Calculated properties

formula	space group	case	theory	remark	highest zone-center phonon frequency [cm-1]
O8SiSn6	F-43m, No. 216	pressurized to 5 GPa	r²SCAN	without LO-TO splitting	894
Li5Pd	P-62m	-	GGA-PBEsol	without LO-TO splitting	429
TaWTi2C4	P3m1	-	GGA-PBEsol	without LO-TO splitting	718
GaInSe6Zn3	R3m, No. 160	-	rVV10	without LO-TO splitting	245
Cl4Fr2I2Mn	I4/mmm, No. 139	+1% biaxial strain parallel to (001)	GGA-PBEsol	without LO-TO splitting	339
BCTa2	P-6m2, No. 187	-	LDA	without LO-TO splitting	731
Ga3B2P3Sb2	R3m	+1% biaxial strain in the (0001) plane, other dimensions held	GGA-PBEsol	without LO-TO splitting	671
Pb6S5	C2/m	-1% biaxial strain in the (001) plane	PET-OMAD-S (machine-learned potential)	without LO-TO splitting	229